Simulation summary

## the reactant complex of the gas-phase protolysis W((CH3)3CN)2(N(CH3)2)2 + HCOOH → W((CH3)3CN)2(N(CH3)2)(HCOO) + HN(CH3)2, singlet
r²SCAN-D4//ωB97X-D3(BJ) results
remark: not checked against measurements
relative enthalpy ΔH at 298 K (isolated reactants taken as zero): -42.8 kJ/mol

## reactant adduct in the vapor-phase protolysis step W(NH₂)₃Br₂ + NH₃ → W(NH₂)₄Br + HBr, S = 1/2
ωB97M-V//ωB97X-D3(BJ) results
remark: not checked against measurements; strong spin-orbit coupling is left out
relative enthalpy ΔH at 298 K (isolated reactants taken as zero): -61.2 kJ/mol

## the product complex of the gas-phase protolysis Hf(N(CH3)2)4 + N2H4 → Hf(N(CH3)2)3(NH2NH) + HN(CH3)2, singlet
r²SCAN-D4//ωB97X-D3(BJ) results
remark: not checked against measurements
relative enthalpy ΔH at 298 K (isolated reactants taken as zero): -86.1 kJ/mol

## the product complex of the gas-phase ligand exchange TiH2CpCl + SiH4 → TiH3Cp + SiH3Cl, singlet
PW6B95-D3(BJ)//ωB97X-D3(BJ) results
remark: not checked against measurements
relative enthalpy ΔH at 298 K (isolated reactants taken as zero): 51.3 kJ/mol

## reactant complex of the gas-phase abstraction Pt(CH3)2(cod) + F → Pt(CH2)(CH3)(cod) + HF, doublet; cod: 1,5-cyclooctadiene
PBE0-D3(BJ)//ωB97X-D3(BJ) results
remark: not checked against measurements
relative enthalpy ΔH at 298 K (isolated reactants taken as zero): -189.1 kJ/mol

## intermediate of the gas-phase ligand exchange Co(acac)2 + SiCl4 → Co(acac)Cl + SiCl3OC(CH3)(CHC(CH3)(O)), quartet, with both the old and the new bonds; acac: acetylacetonate
PW6B95-D3(BJ)//ωB97X-D3(BJ) results
remark: not checked against measurements
relative enthalpy ΔH at 298 K (isolated reactants taken as zero): 1.6 kJ/mol

## ligand-transfer intermediate in the gas-phase reaction ScCl₃ + Ga(CH₃)₃ → Sc(CH₃)Cl₂ + Ga(CH₃)₂Cl, singlet spin state, old bonds retained alongside the new
PW6B95-D3(BJ)//ωB97X-D3(BJ) results
remark: not checked against measurements
relative enthalpy ΔH at 298 K (isolated reactants taken as zero): -118.9 kJ/mol

## intermediate of the gas-phase silylation Rh(EtCp)(cod) + SiH4 → Rh(SiH3)(cod) + EtCpH, singlet, whose only reacting bonds are the old Rh-C and the new Rh-Si; EtCpH: 1-ethylcyclopentadiene, cod: 1,5-cyclooctadiene
ωB97M-V//ωB97X-D3(BJ) results
remark: not checked against measurements
relative enthalpy ΔH at 298 K (isolated reactants taken as zero): 12.6 kJ/mol

## reactant complex of the gas-phase ligand exchange Rh(EtCp)(cod) + Al(CH3)3 → Rh(CH3)(cod) + Al(EtCp)(CH3)2, singlet; cod: 1,5-cyclooctadiene
PW6B95-D3(BJ)//ωB97X-D3(BJ) results
remark: not checked against measurements
relative enthalpy ΔH at 298 K (isolated reactants taken as zero): -44.7 kJ/mol

## reactant adduct in the vapor-phase protolysis step Sc(OH)₂Br + H₂O → Sc(OH)₃ + HBr, total electron spin 0
ωB97M-V//ωB97X-D3(BJ) results
remark: not checked against measurements
relative enthalpy ΔH at 298 K (isolated reactants taken as zero): -101.0 kJ/mol

## the reactant complex of the gas-phase ligand exchange SiH3N(CH3)2 + TiCl4 → SiH2ClN(CH3)2 + TiHCl3, singlet
ωB97M-V//ωB97X-D3(BJ) results
remark: not checked against measurements
relative enthalpy ΔH at 298 K (isolated reactants taken as zero): -46.9 kJ/mol

## reactant complex of the gas-phase abstraction Ir(acac)3 + CH3 → Ir(CH3C(O)CHC(CH2)O)(acac)2 + CH4, doublet; acac: acetylacetonate
r²SCAN-D4//ωB97X-D3(BJ) results
remark: not checked against measurements
relative enthalpy ΔH at 298 K (isolated reactants taken as zero): -7.1 kJ/mol

## reactant complex of the gas-phase silylation Ni(dmap)2 + SiH2Cl2 → Ni(SiHCl2)(dmap) + Hdmap, singlet; Hdmap: 1-dimethylamino-2-propanol, dmap: 1-dimethylamino-2-propoxide
PW6B95-D3(BJ)//ωB97X-D3(BJ) results
remark: not checked against measurements; spin-contaminated
relative enthalpy ΔH at 298 K (isolated reactants taken as zero): -48.0 kJ/mol

## an intermediate of the gas-phase ligand exchange MoO2Br2 + TiCl4 → MoO2BrCl + TiBrCl3, singlet, whose only reacting bonds are the old Mo-Br and the new Mo-Cl, off the path
r²SCAN-D4//ωB97X-D3(BJ) results
remark: not checked against measurements
relative enthalpy ΔH at 298 K (isolated reactants taken as zero): -4.0 kJ/mol

## reactant complex of the gas-phase abstraction Mo((CH3)3CN)2(N(CH3)2)2 + OH → Mo(CH3C(CH2)(CH3)N)((CH3)3CN)(N(CH3)2)2 + H2O, S = 1/2
PW6B95-D3(BJ)//ωB97X-D3(BJ) results
remark: not checked against measurements
relative enthalpy ΔH at 298 K (isolated reactants taken as zero): -154.9 kJ/mol

## complex between the products Rh(CH₃O)₃F₃ and HF of the gas-phase Rh(CH₃O)₂F₄ + CH₃OH protolysis, spin multiplicity 4
ωB97M-V//ωB97X-D3(BJ) results
remark: not checked against measurements
relative enthalpy ΔH at 298 K (isolated reactants taken as zero): -97.1 kJ/mol